crystal & space group & functional & result \\
\hline
HfZr3O8 & P1 & DFT (r2SCAN) & hole mass (at 4° from the normal to the ab plane) 1.2 m_e; hole mass (at 4° from b) 2.7 m_e; hole mass (at 2° from the normal to the bc plane) 7.6 m_e \\
K2Be3Se4 & P2/c & DFT (r2SCAN) & hole mass (along b) 1.0 m_e; hole mass (at 2° from c) 1.1 m_e; hole mass (at 2° from the normal to the bc plane) 3.9 m_e \\
tetragonal BaPuO₂N & P4/mmm & DFT (r2SCAN) & hole mass (in the ab plane) 1.9 m_e; hole mass (along c) 5.4 m_e \\
RbMgRhF6 & Imma & DFT (r2SCAN) & hole mass (along a) 2.0 m_e; hole mass (along c) 41 m_e \\
PdSc2NpO8 & Cmmm & DFT (r2SCAN) & hole mass (along a) 1.2 m_e; hole mass (along c) 3.1 m_e; hole mass (along b) 4.9 m_e \\
triclinic Li₄As₂O₇ & P-1 & DFT (r2SCAN) & hole mass (at 24° from [10−1]) 3.4 m_e; hole mass (at 20° from [110]) 8.8 m_e; hole mass (at 8° from [01−1]) 29 m_e \\
DyErAg2Te4 & Cmm2 & r²SCAN+rVV10 & hole mass (along c) 0.36 m_e; hole mass (along b) 0.48 m_e; hole mass (along a) 0.49 m_e \\
orthorhombic SrCuScSe₃ & Cmcm & DFT (r2SCAN) & hole mass (along a) 0.32 m_e; hole mass (along c) 0.98 m_e; hole mass (along b) 1.8 m_e \\
orthorhombic CsCoCl₃·2H₂O & Pcca & r²SCAN+U & hole mass (along a) 2.7 m_e; hole mass (along c) 14 m_e; hole mass (along b) 21 m_e \\
triclinic C₁₀H₉NO₆ & P-1 & r²SCAN+rVV10 & hole mass (at 10° from [10−1]) 2.8 m_e; hole mass (at 3° from the normal to the ac plane) 34 m_e \\
PbHgCl4 & C2/c & r²SCAN+rVV10 & hole mass (at 8° from c) 0.80 m_e; hole mass (along b) 1.8 m_e; hole mass (at 8° from the normal to the bc plane) 2.8 m_e \\
trigonal Cs₃K(SeO₃)₂ & P-3m1 & DFT (r2SCAN) & hole mass (in the ab plane) 19 m_e; hole mass (along c) 3.5 m_e \\
hexagonal Rb₂K₃AgP₂ & P6₃/mmc & r²SCAN+rVV10 & hole mass (in the ab plane) 2.2 m_e; hole mass (along c) 25 m_e \\
triclinic Ge₇Si₉ & P1 & DFT (r2SCAN) & hole mass (at 10° from [1−11]) 0.26 m_e; hole mass (at 25° from a) 0.28 m_e; hole mass (at 6° from [111]) 0.30 m_e \\
tetragonal Rb₂GeBr₂Cl₄ & I4/mmm & r²SCAN+rVV10 & hole mass (in the ab plane) 2.3 m_e; hole mass (along c) 0.94 m_e \\
tetragonal Rb₂K₅O₂I₃ & I4/mmm & r²SCAN+rVV10 & hole mass (in the ab plane) 1.5 m_e \\
hexagonal KFe(HPO₃)₂ & P6₃mc & r²SCAN+U & hole mass (in the ab plane) 1.4 m_e \\
rhombohedral Ba₃La₄O₉ & R3 & DFT (r2SCAN) & hole mass (in the ab plane) 3.4 m_e; hole mass (along c) 4.5 m_e \\
triclinic C₁₀H₁₈O₁₀Sr & P-1 & r²SCAN+rVV10 & hole mass (along a) 2.7 m_e \\
monoclinic ZnInGaTe₂S₂ & C2 & r²SCAN+rVV10 & hole mass (at 2° from a) 0.15 m_e; hole mass (along b) 1.1 m_e; hole mass (at 2° from the normal to the ab plane) 6.4 m_e \\
orthorhombic Rb₂S₃ & Cmc2₁ & r²SCAN+rVV10 & hole mass (along c) 3.1 m_e; hole mass (along a) 4.0 m_e; hole mass (along b) 11 m_e \\
monoclinic BaFeO₂Br & C2/m & r²SCAN+U & hole mass (along b) 3.1 m_e; hole mass (along a) 39 m_e \\
triclinic CoH₄C₆O₃ & P-1 & r²SCAN+rVV10 & hole mass (at 14° from [011]) 8.6 m_e; hole mass (at 25° from a) 44 m_e \\
C18H18S4 & P21/c & r²SCAN+rVV10 & hole mass (along c) 2.5 m_e \\